Simulation summary

Calculations on Ga2Ni3Sn2 (space group Cm, no. 8) (uniaxial [100] strain of -1%) with MACE-MPA-0 (machine-learned potential) yield an average volume per atom of 16.4 Å3/atom.
Calculations on AlGaTi2 (space group Cmmm, no. 65) (+1.5% biaxial strain parallel to (100)) with r²SCAN yield a mean density of states in a window of roughly ±0.2 eV centred on E_F of 0.720 states/eV per atom and a mean Fermi speed of 3.701 10⁵ m/s.
Calculations on Co2PtSi6 (space group P-3m1, no. 164) with GGA-PBEsol yield a density ρ of 6.550 g/cm3, an average nearest-neighbour interatomic distance of 2.292 Å, a lattice parameter a of 3.799 Å, a length of lattice vector c of 9.764 Å and an avg. NN distance at the Pt site (8 neighbors) of 2.487 Å.
With GGA-PBE, we obtain for IrRu3 (space group Pmm2, no. 25) (+4.5% biaxial strain parallel to (001)) a mean density of states in a window of roughly ±0.2 eV centred on E_F of 0.987 states/eV per atom, an energy relative to the unstrained structure of 104.2 meV per atom and a direction-averaged in-plane stress σ_ip (positive for tension) of 24.43 GPa.
With PW91, we obtain for Pb3Si5Ge8 (space group Pmm2) an enthalpy of formation of 0.18 eV/atom.
Calculations on AsClF4Sn4 (space group Cm, no. 8) with rev-vdW-DF2 yield an average volume per atom of 21.2 Å3/atom.
With PBE+rVV10L, we obtain for Al4Ni3 (space group C2/m, no. 12) (uniaxial [010] strain of +1%) a mean density of states in a window of roughly ±0.2 eV centred on E_F of 0.500 states/eV per atom.
With HSE, we obtain for Cs2HfI6 (space group Fm-3m, no. 225) a calculated band gap of 3.17 eV.